DFT results

Task: estimate the r²SCAN+rVV10 result for Li3TlMgTe3 in Pmm2 (no spin).
Answer: volume per atom 27.5 Å^3/atom

Task: estimate the r²SCAN result for Ti3Se2S2Br4 in P2/m.
Answer: volume per atom 25.9 Å^3/atom

Q: What does r²SCAN give for GdZrReB6 in Pmma?
A: The ΔEf is -0.77 eV/atom.

Task: estimate the GGA-PBE result for Ti9O in C2/m.
Answer: ΔEf -0.55 eV/atom

Task: estimate the r²SCAN+rVV10 result for KFe2TaSe4 in Cm.
Answer: theoretical band-gap energy 1.11 eV

Q: What does r²SCAN give for La3EuO4Se2 in Pm?
A: The ΔEf is -3.23 eV/atom.

Task: estimate the PBE linear response, mean field result for Mn2Co3NiGe2 in I-42d (transition: Curie).
Answer: TC^MFA (linear response) 1188 K

Task: estimate the GGA-PBE result for ferrous oxide in P4/nmm.
Answer: density ρ 6.07 g/cm3, energy above the convex hull of competing phases 237 meV atom⁻¹, atomisation energy per atom 4.88 eV/atom and DOS(EF) 0.49 per eV per atom
Experimentally, FeO (Fm-3m) has a cohesive energy of 4.84 eV per atom. Experimentally, FeO (cubic, Fm-3m) has a density of 5700 kg/m³, or 5.7 g/cm³ (298 K).